Calculated properties

| Compound | Symmetry | Theory | Remark | Alloy formation enthalpy from the P-62m parent compounds Pt2Si and Ni2Si [meV atom⁻¹] |
|---|---|---|---|---|
| Ni5PtSi3 | Amm2, orthorhombic | r2SCAN | doubtful: it includes the strain energy of another functional's geometry | 22.94 |